Computed values

Formula; Space group; Case; Functional; Remark; Result
low quartz (silicon dioxide); -; V_Si–S_O complex, charge -1, spin 1/2, about C1 symmetry, nucleus: O with 2 Si at 1.61 to 1.80 Å, part of the defect, 2.74 Å from the atom with the most spin; r2SCAN on HSE06 geometries; "this charge is never the stable one; in a test radical the isotropic part was over 25% off the all-electron value"; "¹⁷O A_iso 2.44 MHz; anisotropic ¹⁷O hyperfine coupling constant b (A∥ = a + 2b) -0.80 MHz"
monoclinic HfO2; P21/c; Lu on Hf's site next to interstitial Li, charge +1, spin 1/2, about C1 symmetry, nucleus: O with 1 Li at 1.80 Å, 2 Hf at 2.05 to 2.16 Å and 1 Lu at 2.21 Å, 2.82 Å from the atom with the most spin; r2SCAN on HSE06 geometries; in a test radical the isotropic part was over 25% off the all-electron value; "¹⁷O A_iso -12.8 MHz; anisotropic ¹⁷O hyperfine coupling constant b (A∥ = a + 2b) -9.52 MHz"
bixbyite indium(III) oxide; -; Be_In, charge 0, spin 1/2, on the In site with 6 O at a mean 2.19 Å, about C1 symmetry, nucleus: O with 4 In at 2.16 to 2.28 Å, 2.62 Å from the atom with the most spin; PBEsol on HSE06 geometries; a lower, rearranged state exists; "¹⁷O A_iso -9.94 MHz; anisotropic ¹⁷O hyperfine coupling constant b (A∥ = a + 2b) -24.5 MHz; nuclear quadrupole coupling constant of ¹⁷O -1.75 MHz; atomic spin population (Voronoi partitioning) 0.153 electrons"
periclase (magnesia); -; Ga_Mg–Ga_Mg complex, charge +1, spin 1/2, about C2v symmetry, nucleus: O with 1 Ga at 2.04 Å and 5 Mg at 2.11 to 2.19 Å, 4.74 Å from the atom with the most spin, mean of 2 alike; DD-PBE0 on HSE06 geometries; this charge is never the stable one; "¹⁷O A_iso -8.58 MHz; anisotropic ¹⁷O hyperfine coupling constant b (A∥ = a + 2b) -0.47 MHz; nuclear quadrupole coupling constant of ¹⁷O -2.47 MHz; atomic spin population (Voronoi partitioning) 0.003 electrons"
alpha-quartz GeO2; P3121; Y on Ge's site, charge +2, spin 3/2, about C1 symmetry, nucleus: O with 1 Ge at 1.82 Å and 1 Y at 2.39 Å, 2.9 Å from the atom with the most spin; r2SCAN on HSE06 geometries; "a lower, rearranged state exists; a state with opposed spins is lower; the ground state is unsure; in a test radical the isotropic part was over 25% off the all-electron value"; "¹⁷O A_iso -34.9 MHz; anisotropic ¹⁷O hyperfine coupling constant b (A∥ = a + 2b) -42.0 MHz"
ordered Hf0.5Zr0.5O2; Pc; V_O–Y_Hf complex, polar orthorhombic phase, Hf and Zr in alternate (001) planes, charge 0, spin 1/2, on the O site with 2 Hf and 1 Zr at a mean 2.11 Å, about C1 symmetry, nucleus: O with 2 Hf at 2.02 to 2.21 Å and 1 Zr at 2.15 Å, 4.05 Å from the atom with the most spin; DD-PBE0 on HSE06 geometries; -; "¹⁷O A_iso -8.21 MHz; anisotropic ¹⁷O hyperfine coupling constant b (A∥ = a + 2b) -2.21 MHz; nuclear quadrupole coupling constant of ¹⁷O 1.64 MHz; atomic spin population (Voronoi partitioning) 0.039 electrons"
hexagonal lanthana; P-3m1; Si_La–Ge_La complex, charge -1, spin 1/2, about C1 symmetry, nucleus: O with 1 Ge at 1.91 Å and 3 La at 2.42 to 2.50 Å, 1.91 Å from the atom with the most spin; DD-PBE0 on HSE06 geometries; this charge is never the stable one; "¹⁷O A_iso -4.17 MHz; anisotropic ¹⁷O hyperfine coupling constant b (A∥ = a + 2b) -7.67 MHz; nuclear quadrupole coupling constant of ¹⁷O -3.04 MHz; atomic spin population (Voronoi partitioning) 0.057 electrons"
anatase titania; -; Y_Ti–N_O complex, charge -1, spin 1/2, about C2v symmetry, nucleus: O with 2 Ti at 1.85 to 1.93 Å and 1 Y at 2.14 Å, 2.73 Å from the atom with the most spin, mean of 2 alike; PBEsol on HSE06 geometries; this charge is never the stable one; "¹⁷O A_iso -0.11 MHz; anisotropic ¹⁷O hyperfine coupling constant b (A∥ = a + 2b) 0.69 MHz; nuclear quadrupole coupling constant of ¹⁷O -0.27 MHz; atomic spin population (Voronoi partitioning) 0.005 electrons"